DFT results

triclinic BiAuS2 (P1); r²SCAN shifted to the HSE06 gap + spin-orbit coupling; theoretical E_onset − Eg 0.44 eV; direct absorption onset at α = 10 μm⁻¹ 1.78 eV; direct absorption coefficient at 589 nm 25 per μm; maximum theoretical PV efficiency for a 0.5-micrometer-thick absorber (direct absorption only) 19.9 %
Ce(CO3)2 (I-42d); r²SCAN shifted to the HSE06 gap; theoretical E_onset − Eg 0.05 eV; direct absorption onset at α = 10 μm⁻¹ 2.68 eV; direct absorption coefficient at 589 nm 0.00 per μm; maximum theoretical PV efficiency for a 0.5-micrometer-thick absorber (direct absorption only) 10.6 %
monoclinic LiPuO2 (P2_1/c); r²SCAN shifted to the HSE06 gap; theoretical E_onset − Eg 0.26 eV; direct absorption onset at α = 10 μm⁻¹ 2.71 eV; direct absorption coefficient at 589 nm 0.00 per μm; maximum theoretical PV efficiency for a 0.5-micrometer-thick absorber (direct absorption only) 11.8 %
orthorhombic YAsS3 (Ama2); r²SCAN+rVV10 shifted to the HSE06 gap; theoretical E_onset − Eg 0.12 eV; direct absorption onset at α = 10 μm⁻¹ 2.88 eV; direct absorption coefficient at 589 nm 0.00 per μm; maximum theoretical PV efficiency for a 0.5-micrometer-thick absorber (direct absorption only) 13.2 %
orthorhombic Rb2Te3 (Pnma); r²SCAN+rVV10 shifted to the HSE06 gap; theoretical E_onset − Eg 0.56 eV; direct absorption onset at α = 10 μm⁻¹ 2.03 eV; maximum theoretical PV efficiency for a 0.5-micrometer-thick absorber (direct absorption only) 17.1 %
KTiVCl6 (C2/c); r²SCAN+U+rVV10 shifted to the HSE06 gap; theoretical E_onset − Eg 0.02 eV; direct absorption onset at α = 10 μm⁻¹ 2.38 eV; direct absorption coefficient at 589 nm 0.00 per μm; maximum theoretical PV efficiency for a 0.5-micrometer-thick absorber (direct absorption only) 7.5 %
rhombohedral LiTl4I5 (R-3m); r²SCAN shifted to the HSE06 gap + spin-orbit coupling; theoretical E_onset − Eg 0.55 eV; direct absorption onset at α = 10 μm⁻¹ 3.09 eV; direct absorption coefficient at 589 nm 0.00 per μm; maximum theoretical PV efficiency for a 0.5-micrometer-thick absorber (direct absorption only) 10.4 %
monoclinic BiP4O12 (C2/c); r²SCAN shifted to the HSE06 gap; theoretical E_onset − Eg 0.54 eV; direct absorption onset at α = 10 μm⁻¹ 1.57 eV; direct absorption coefficient at 589 nm 22 per μm; maximum theoretical PV efficiency for a 0.5-micrometer-thick absorber (direct absorption only) 14.8 %
Tl3PbI5 (P212121); r²SCAN shifted to the HSE06 gap + spin-orbit coupling; theoretical E_onset − Eg 0.00 eV; direct absorption onset at α = 10 μm⁻¹ 2.68 eV; direct absorption coefficient at 589 nm 0.00 per μm; maximum theoretical PV efficiency for a 0.5-micrometer-thick absorber (direct absorption only) 12.0 %
monoclinic CaMoO3 (C2/c); r²SCAN+U shifted to the HSE06 gap; theoretical E_onset − Eg 0.11 eV; direct absorption onset at α = 10 μm⁻¹ 1.72 eV; direct absorption coefficient at 589 nm 38 per μm; maximum theoretical PV efficiency for a 0.5-micrometer-thick absorber (direct absorption only) 30.2 %
monoclinic KPdCmO3 (C2/m); r²SCAN shifted to the HSE06 gap; theoretical E_onset − Eg 0.31 eV; direct absorption onset at α = 10 μm⁻¹ 3.41 eV; direct absorption coefficient at 589 nm 0.00 per μm; maximum theoretical PV efficiency for a 0.5-micrometer-thick absorber (direct absorption only) 9.3 %
monoclinic Li2Ni5O10 (C2/m); r²SCAN+U shifted to the HSE06 gap; theoretical E_onset − Eg 0.18 eV; direct absorption onset at α = 10 μm⁻¹ 3.58 eV; direct absorption coefficient at 589 nm 0.00 per μm; maximum theoretical PV efficiency for a 0.5-micrometer-thick absorber (direct absorption only) 12.7 %
rhombohedral CuIrS2 (R-3m); r²SCAN shifted to the HSE06 gap; theoretical E_onset − Eg 0.28 eV; direct absorption onset at α = 10 μm⁻¹ 2.56 eV; direct absorption coefficient at 589 nm 0.00 per μm; maximum theoretical PV efficiency for a 0.5-micrometer-thick absorber (direct absorption only) 13.8 %
monoclinic IrH2Cl6 (C2/c); r²SCAN+rVV10 shifted to the HSE06 gap; theoretical E_onset − Eg 0.06 eV; direct absorption onset at α = 10 μm⁻¹ 2.32 eV; direct absorption coefficient at 589 nm 0.30 per μm; maximum theoretical PV efficiency for a 0.5-micrometer-thick absorber (direct absorption only) 29.3 %
tetragonal Sr4NpN5 (I4); r²SCAN shifted to the HSE06 gap + spin-orbit coupling; theoretical E_onset − Eg 0.23 eV; direct absorption onset at α = 10 μm⁻¹ 3.15 eV; direct absorption coefficient at 589 nm 0.00 per μm; maximum theoretical PV efficiency for a 0.5-micrometer-thick absorber (direct absorption only) 14.9 %
monoclinic Sr3CePu2N6 (C2/m); r²SCAN shifted to the HSE06 gap; theoretical E_onset − Eg 0.00 eV; direct absorption onset at α = 10 μm⁻¹ 1.86 eV; direct absorption coefficient at 589 nm 17 per μm; maximum theoretical PV efficiency for a 0.5-micrometer-thick absorber (direct absorption only) 33.2 %
tetragonal GeSi3 (P-4m2); r²SCAN shifted to the HSE06 gap; theoretical E_onset − Eg 1.87 eV; direct absorption onset at α = 10 μm⁻¹ 3.09 eV; direct absorption coefficient at 589 nm 0.36 per μm; maximum theoretical PV efficiency for a 0.5-micrometer-thick absorber (direct absorption only) 6.8 %
monoclinic Sr3La2UAs6 (C2/m); r²SCAN+rVV10 shifted to the HSE06 gap; theoretical E_onset − Eg 0.06 eV; direct absorption onset at α = 10 μm⁻¹ 1.58 eV; direct absorption coefficient at 589 nm 36 per μm; maximum theoretical PV efficiency for a 0.5-micrometer-thick absorber (direct absorption only) 30.6 %
Ba2SrNpS6 (P21/c); r²SCAN+rVV10 shifted to the HSE06 gap; theoretical E_onset − Eg 0.12 eV; direct absorption onset at α = 10 μm⁻¹ 1.98 eV; direct absorption coefficient at 589 nm 19 per μm; maximum theoretical PV efficiency for a 0.5-micrometer-thick absorber (direct absorption only) 25.3 %
monoclinic PuBr2Cl6 (C2/c); r²SCAN+rVV10 shifted to the HSE06 gap; theoretical E_onset − Eg 0.46 eV; direct absorption onset at α = 10 μm⁻¹ 3.93 eV; direct absorption coefficient at 589 nm 1.3 per μm; maximum theoretical PV efficiency for a 0.5-micrometer-thick absorber (direct absorption only) 19.6 %
monoclinic K4Sr2SiP4 (Cc); r²SCAN+rVV10 shifted to the HSE06 gap; theoretical E_onset − Eg 0.22 eV; direct absorption onset at α = 10 μm⁻¹ 2.89 eV; direct absorption coefficient at 589 nm 5.9 per μm; maximum theoretical PV efficiency for a 0.5-micrometer-thick absorber (direct absorption only) 25.5 %
monoclinic Ba2LaNpS6 (P2_1/c); r²SCAN+rVV10 shifted to the HSE06 gap; theoretical E_onset − Eg 0.09 eV; direct absorption onset at α = 10 μm⁻¹ 2.49 eV; direct absorption coefficient at 589 nm 2.9 per μm; maximum theoretical PV efficiency for a 0.5-micrometer-thick absorber (direct absorption only) 21.4 %
Ba2MgBiSb (Cmc21); r²SCAN+rVV10 shifted to the HSE06 gap; theoretical E_onset − Eg 0.18 eV; direct absorption onset at α = 10 μm⁻¹ 1.95 eV; direct absorption coefficient at 589 nm 18 per μm; maximum theoretical PV efficiency for a 0.5-micrometer-thick absorber (direct absorption only) 27.9 %
NaLiCeBr6 (P-31c); r²SCAN+rVV10 shifted to the HSE06 gap; theoretical E_onset − Eg 0.16 eV; direct absorption onset at α = 10 μm⁻¹ 2.77 eV; direct absorption coefficient at 589 nm 0.00 per μm; maximum theoretical PV efficiency for a 0.5-micrometer-thick absorber (direct absorption only) 8.9 %
monoclinic BaAg(SeO3)2 (C2/c); r²SCAN shifted to the HSE06 gap; theoretical E_onset − Eg 0.05 eV; direct absorption onset at α = 10 μm⁻¹ 2.28 eV; direct absorption coefficient at 589 nm 0.00 per μm; maximum theoretical PV efficiency for a 0.5-micrometer-thick absorber (direct absorption only) 7.8 %
orthorhombic RuSe2 (Pnnm); r²SCAN shifted to the HSE06 gap; theoretical E_onset − Eg 0.61 eV; direct absorption onset at α = 10 μm⁻¹ 2.13 eV; direct absorption coefficient at 589 nm 6.7 per μm; maximum theoretical PV efficiency for a 0.5-micrometer-thick absorber (direct absorption only) 14.3 %
orthorhombic Au2GeS3 (Cmc2_1); r²SCAN+rVV10 shifted to the HSE06 gap; theoretical E_onset − Eg 0.55 eV; direct absorption onset at α = 10 μm⁻¹ 3.25 eV; direct absorption coefficient at 589 nm 0.23 per μm; maximum theoretical PV efficiency for a 0.5-micrometer-thick absorber (direct absorption only) 13.3 %
tetragonal Cd2SnS4 (I-4); r²SCAN+rVV10 shifted to the HSE06 gap; theoretical E_onset − Eg 0.04 eV; direct absorption onset at α = 10 μm⁻¹ 3.38 eV; direct absorption coefficient at 589 nm 0.00 per μm; maximum theoretical PV efficiency for a 0.5-micrometer-thick absorber (direct absorption only) 13.5 %
TlAg2(CO3)2 (P-1); r²SCAN shifted to the HSE06 gap; theoretical E_onset − Eg 0.06 eV; direct absorption onset at α = 10 μm⁻¹ 0.96 eV; direct absorption coefficient at 589 nm 10 per μm; maximum theoretical PV efficiency for a 0.5-micrometer-thick absorber (direct absorption only) 28.4 %
rhombohedral CaYAsSe (R3m); r²SCAN+rVV10 shifted to the HSE06 gap; theoretical E_onset − Eg 0.86 eV; direct absorption onset at α = 10 μm⁻¹ 2.21 eV; direct absorption coefficient at 589 nm 6.6 per μm; maximum theoretical PV efficiency for a 0.5-micrometer-thick absorber (direct absorption only) 11.0 %
Ca4BiSbS (I4mm); r²SCAN shifted to the HSE06 gap + spin-orbit coupling; theoretical E_onset − Eg 0.31 eV; direct absorption onset at α = 10 μm⁻¹ 1.85 eV; direct absorption coefficient at 589 nm 16 per μm; maximum theoretical PV efficiency for a 0.5-micrometer-thick absorber (direct absorption only) 24.5 %
monoclinic CsAgIrF6 (C2); r²SCAN shifted to the HSE06 gap; theoretical E_onset − Eg 0.02 eV; direct absorption onset at α = 10 μm⁻¹ 2.23 eV; direct absorption coefficient at 589 nm 0.00 per μm; maximum theoretical PV efficiency for a 0.5-micrometer-thick absorber (direct absorption only) 8.2 %